Simulation summary

| crystal | space group | case | theory | remark | result |
|---|---|---|---|---|---|
| a-Si3N4 with 4.3 NH2/nm² and 4.3 NH/nm² | - | surface N atom (bonded to 2 H and Si, and to W of the adsorbate; level with the adsorbate-free surface's top heavy atom) beside intact adsorbed WF6, θ = 0.86 nm⁻² | r2SCAN on r2SCAN+rVV10 geometries | one small patch, and a learned potential made the glass; the surface is metastable, as it has a lower form; partly dissociated, with a bond stretched by over 18% | Bader atomic charge q(N) in the electronic ground state -1.54 e; Bader charge of N with the core hole (hole charge included) -1.42 e |
| silylated SiO2 (α-cristobalite, (101) face) with 2.4 –OSi(CH₃)₃ and 2.4 residual OH per nm² | - | N atom (in F2N; bonded to 2 F, and to C of the surface) of reacted NF3 (split into CH3F2N (with CH3 from the slab, with no bond to the surface) and F (on Si)), θ = 0.61 nm⁻² | r2SCAN on r2SCAN+rVV10 geometries | one of several forms of this termination; other products may be lower | Bader atomic charge q(N) in the electronic ground state 0.16 e |
| wurtzite AlN | P63mc | interstitial N next to interstitial N, charge -2, atom: N with 4 Al at 1.81 to 2.15 Å, 2.4 Å from the defect | DFT-r2SCAN | - | ground-state q_Bader(N) -2.35 e; Δq_Bader(N) relative to the pristine bulk 0.05 e |